First-principles data

r²SCAN+SOC run on Bi₃InS₆ (#160), holes (remark: The undoped crystal's own electrons and holes change the coefficient by 10 μV/K or more up to 10¹⁸ per cm³ at 600 K and up to 10¹⁹ at 900 K, and the second set's often at heavier doping and lower temperature too. Those values, of which some even have their sign reversed, hang on the gap, and on giving electrons and holes the same relaxation time. r2SCAN usually makes a gap too narrow. HSE06 gives these bands a gap of 0.81 eV) finished: Seebeck coefficient α for a doping density of 1e+20/cm³ at 300 K = 110 uV/K
r²SCAN+SOC run on Ti₂Te₂S (#11) finished: MCA constant = 0.046 MJ/m³, E_MAE = 0.017 meV per magnetic atom
HSE06 run on NaCuTiS₃ (#62), Mn_Cu (remark: further charges may be stable) finished: (+/0) CTL above the VBM = 0.58 eV, (+/0) CTL below the CBM = 0.38 eV
r²SCAN run on CaAuAl3 (I4mm) finished: Au quadrupolar coupling constant CQ (absolute value) = 199 MHz, highest Au NQR frequency = 99.3 MHz
HSE06+SOC run on Ba₃Bi₂MgO₉ (#164), holes finished: Seebeck coefficient α for a doping density of 1e+18/cm³ at 300 K = 740 uV/K, Seebeck coefficient α for a doping density of 1e+19/cm³ at 300 K = 542 uV/K, Seebeck coefficient α for a doping density of 1e+20/cm³ at 300 K = 345 uV/K, Seebeck coefficient α for a doping density of 1e+21/cm³ at 300 K = 161 uV/K
r²SCAN run on Y₃OsO₇ (#20) finished: Weiss temperature θW = -151 K
r²SCAN run on Sm₅Ru₂ (#15) finished: energy above the hull (EAH) = 0.0 meV per atom
r²SCAN run on La₂Rh₃AuSn₄ (#115), 197Au Mössbauer spectrum finished: Au Mössbauer ΔEQ = 0.43 mm/s, electric field gradient Vzz at Au = 4.05 ×10²¹ V/m², EFG asymmetry parameter η at the Au site = 0.00
r²SCAN+SOC run on YZnGe (#194) (remark: The undoped crystal's own electrons and holes change the coefficient by 10 μV/K or more up to 10²¹ per cm³ at 300 K, up to 10²¹ at 600 K and up to 10²¹ at 900 K, and the second set's often at heavier doping and lower temperature too. Those values, of which some even have their sign reversed, hang on the overlap, and on giving electrons and holes the same relaxation time. r2SCAN can close a real gap. HSE06 gives these bands no gap) finished: intrinsic Seebeck coefficient at 300 K = -8 uV/K
r²SCAN+SOC run on ZnSnO₂ (#12) finished: intrinsic conductivity per unit relaxation time (σ/τ) at T = 900 K = 9.4e-05 ×10¹⁸ per Ω m s
HSE06+SOC run on Zr₃Al₄C₆ (#166) finished: intrinsic Seebeck coefficient at 300 K = -2 uV/K
r²SCAN with HSE06 band edges run on LaAlO3 (Cmcm), Sm on La's site, site 8e at 0.33 0 0, in the growth that favours it most finished: E_form at the VBM (q = +1) = -0.42 eV, E_form at the VBM (q = 0) = 0.47 eV
r²SCAN run on Sr₃IrN₃ (#176) finished: Ir quadrupolar coupling constant CQ (absolute value) = 76.2 MHz, highest Ir NQR frequency = 38.1 MHz
HSE06+SOC run on SrAgSeF (#129) finished: conductivity-to-relaxation-time ratio (undoped, a direction, 900 K) = 3.2e-05 ×10¹⁸ per Ω m s, intrinsic σ/τ along c at 900 K = 1.6e-05 ×10¹⁸ per Ω m s
r²SCAN run on SrRuIrO₆ (#149) finished: root-mean-square displacement of oxygen along the c axis at 298 K = 0.101 Å, rms vibrational amplitude of oxygen in a direction perpendicular to c at 298 K = 0.091 Å
r²SCAN run on K₂AgAuO₄ (#38), 197Au Mössbauer spectrum finished: Au Mössbauer ΔEQ = -1.39 mm/s, electric field gradient Vzz at Au = -11.9 ×10²¹ V/m², EFG asymmetry parameter η at the Au site = 0.79
r²SCAN run on Rh₃Pt₂B₂ (#12) finished: electric field gradient Vzz at Pt = -6.49 ×10²¹ V/m², EFG asymmetry parameter η at the Pt site = 0.28
r²SCAN+SOC run on Pd₁₂PtAu₃ (#123) finished: MCA constant = 0.92 MJ/m³, E_MAE = 0.16 meV per magnetic atom
r²SCAN with HSE06 band edges run on BaCuSeF (#129), Br_Se, at the allowed chemical potentials that minimize its formation energy finished: E_form at the VBM (q = +1) = 0.45 eV
r²SCAN+rVV10 run on La₄IrS₃ (#65) finished: electric field gradient Vzz at Ir = -34.5 ×10²¹ V/m², EFG asymmetry parameter η at the Ir site = 0.12, Ir quadrupolar coupling constant CQ (absolute value) = 681 MHz, highest Ir NQR frequency = 341 MHz
r²SCAN run on Ni₈RuS₈ (#225) finished: T_Curie = 40 K, mean-field transition temperature TMF = 49 K, Weiss temperature θW = 49 K, spin-wave stiffness coefficient = 506 meV Å², exchange stiffness constant Aex = 1.8 pJ/m
HSE06+SOC run on WMo2Se4S2 (P3m1) finished: intrinsic σ/τ along c at 600 K = 1e-05 ×10¹⁸ per Ω m s, intrinsic σ/τ along c at 900 K = 0.00061 ×10¹⁸ per Ω m s
HSE06 run on Rb6AlS4 (P63mc) finished: theoretical band-gap energy = 0.97 eV
r²SCAN run on Zr₆AuAl (#123) finished: electric field gradient Vzz at Au = 1.02 ×10²¹ V/m², EFG asymmetry parameter η at the Au site = 0.00, Au quadrupolar coupling constant CQ (absolute value) = 13.5 MHz, highest Au NQR frequency = 6.77 MHz